| Crystal | Symmetry | expt. | Functional | Result |
|---|---|---|---|---|
| monoclinic WSb2O6 | Pc | - | r²SCAN+D4 | net spin moment 0.00 Bohr magnetons per atom |
| orthorhombic TiSnS3 | Pnma | - | r²SCAN+rVV10 | crystal density 3.87 g/cm3; cohesive energy per atom 4.61 eV atom⁻¹ |
| rhombohedral Ni(OH)2 | R-3m | Ni(OH)2 (P-3m1): optical gap = 3.7 eV (approximate, p-type, discharged electrode material, optical absorption) | r²SCAN+rVV10 | calculated E_gap 2.86 eV |
| rhombohedral Tl2SrCr2O8 | R-3m | - | r²SCAN | mean atomic volume 15.8 Å³ per atom |
| Tl2Zn3Se4 | Ibam | - | r²SCAN | formation energy per atom -0.67 eV atom⁻¹ |
| rhombohedral ZnIn2S4 | R3m | band gap = 2.86 eV (300 K, direct, allowed, optical) | HSE | calculated E_gap 1.10 eV |
| Sc2HgAl | Fm-3m | - | r²SCAN | mean atomic volume 20.6 Å³ per atom |
| orthorhombic LiCoSeS | I212121 | - | r²SCAN | mean atomic volume 20.2 Å³ per atom |